Calculated properties

Calculations on In2Li2YCa (space group P-3m1) with PET-OMat-S (machine-learned potential) (remark: without LO-TO splitting) yield a highest optical phonon frequency at Γ of 332 cm-1.
Calculations on C16H12N8O2 (space group P-1) with PET-OMat-S+D3(BJ) (machine-learned potential) (remark: without LO-TO splitting) yield a highest optical phonon frequency at Γ of 3162 cm-1.
With PET-OMAD-S (machine-learned potential), we obtain for Ga3Au4La (space group P4/mmm) (remark: without LO-TO splitting) a highest optical phonon frequency at Γ of 218 cm-1.
With PBEsol, we obtain for Sc2Rh4PbAl (space group P4/mmm) (remark: without LO-TO splitting) a highest optical phonon frequency at Γ of 315 cm-1.
Calculations on Ti2RuNi2Ga5 (space group P4/mmm) with PBEsol (remark: without LO-TO splitting) yield a highest optical phonon frequency at Γ of 252 cm-1.
Calculations on CH3N3O2Se (space group P-1) (under 8 GPa pressure) with PET-OMat-S+D3(BJ) (machine-learned potential) (remark: without LO-TO splitting) yield a highest optical phonon frequency at Γ of 3160 cm-1.
Calculations on ZnAgCaSi2 (space group I-4m2) with PBEsol (remark: without LO-TO splitting) yield a highest optical phonon frequency at Γ of 456 cm-1.
With r2SCAN, we obtain for Al4Nb2Lu (space group I4/mmm) (remark: without LO-TO splitting) a highest optical phonon frequency at Γ of 400 cm-1.
With PET-OMAD-S (machine-learned potential), we obtain for Al2Pd2La (space group P4/nmm) ((001)-plane biaxial strain: +1.5%) (remark: without LO-TO splitting) a highest optical phonon frequency at Γ of 295 cm-1.
With PET-MAD-S 1.6 (machine-learned potential), we obtain for TiGeSe (space group P4/nmm) (remark: without LO-TO splitting) a highest optical phonon frequency at Γ of 311 cm-1.
Calculations on HgIn4Sb4Se (space group R3m) with PET-OMat-S (machine-learned potential) (remark: without LO-TO splitting) yield a highest optical phonon frequency at Γ of 190 cm-1.
Calculations on Mg4S2SeTe (space group P3m1) with PBEsol (remark: without LO-TO splitting) yield a highest optical phonon frequency at Γ of 357 cm-1.
Calculations on Ta7Zr (space group P4/mmm) with MACE-MPA-0 (machine-learned potential) (remark: without LO-TO splitting) yield a highest optical phonon frequency at Γ of 147 cm-1.
Calculations on Nb6C5N (space group P-31m) with PET-OMAD-S (machine-learned potential) (remark: without LO-TO splitting) yield a highest optical phonon frequency at Γ of 720 cm-1.
With PET-OMat-S (machine-learned potential), we obtain for Cd2Hg3Te5 (space group I-4m2) (remark: without LO-TO splitting) a highest optical phonon frequency at Γ of 142 cm-1.
With PBEsol, we obtain for AlGaInSb3 (space group Cm) (uniaxially strained by -3% along [001]) (remark: without LO-TO splitting) a highest optical phonon frequency at Γ of 305 cm-1.
With CHGNet 0.3.0 (machine-learned potential), we obtain for lead manganese tungstate (Pb2MnWO6) (space group C2/m) (remark: without LO-TO splitting) a highest optical phonon frequency at Γ of 696 cm-1.
With WC, we obtain for CrInF6 (space group R-3) (remark: without LO-TO splitting) a highest optical phonon frequency at Γ of 605 cm-1.
Calculations on GeSi4C (space group Imm2) with PET-OMat-S (machine-learned potential) (remark: without LO-TO splitting) yield a highest optical phonon frequency at Γ of 764 cm-1.
With HSE06, we obtain for Sn2MgAs2 (space group R-3m) (remark: without LO-TO splitting) a highest optical phonon frequency at Γ of 206 cm-1.
With optPBE-vdW, we obtain for Co2Ta (space group Fd-3m) (in the PuCo2 lattice) (remark: without LO-TO splitting) a highest optical phonon frequency at Γ of 323 cm-1.
With rVV10, we obtain for C52H62Si2 (space group P-1) (at 1.5 GPa) (remark: doubtful: the cell isn't fully relaxed; without LO-TO splitting) a highest optical phonon frequency at Γ of 3182 cm-1.
With PBEsol, we obtain for SnMn3Ge2 (space group P6/mmm) (remark: without LO-TO splitting) a highest optical phonon frequency at Γ of 317 cm-1.
Calculations on MgCu4Zr (space group F-43m) with HSE12 (remark: without LO-TO splitting) yield a highest optical phonon frequency at Γ of 291 cm-1.
Calculations on CdAuBaGe2 (space group I-4m2) with SevenNet-0 (machine-learned potential) (remark: without LO-TO splitting) yield a highest optical phonon frequency at Γ of 160 cm-1.
Calculations on Al3N2As (space group I-4m2) (-0.75% biaxial strain in the (001) plane) with r2SCAN (remark: without LO-TO splitting) yield a highest optical phonon frequency at Γ of 639 cm-1.
With PBEsol, we obtain for AgZrHf (space group P4/mmm) (remark: without LO-TO splitting) a highest optical phonon frequency at Γ of 188 cm-1.
Calculations on ZnLi2Si (space group F-43m) with PET-OMAD-S (machine-learned potential) (remark: without LO-TO splitting) yield a highest optical phonon frequency at Γ of 400 cm-1.
With PET-OMAD-S (machine-learned potential), we obtain for CuSr8N4 (space group R-3m) (remark: without LO-TO splitting) a highest optical phonon frequency at Γ of 387 cm-1.
Calculations on Al3Cu2IrSc3 (space group P-62m) with MACE-MPA-0 (machine-learned potential) (remark: without LO-TO splitting) yield a highest optical phonon frequency at Γ of 325 cm-1.
Calculations on AlAuHf2 (space group I4/mmm) with PET-MAD-S 1.6 (machine-learned potential) (remark: without LO-TO splitting) yield a highest optical phonon frequency at Γ of 325 cm-1.
With MACE-MPA-0 (machine-learned potential), we obtain for Al2InSb3 (space group Imm2) (remark: without LO-TO splitting) a highest optical phonon frequency at Γ of 286 cm-1.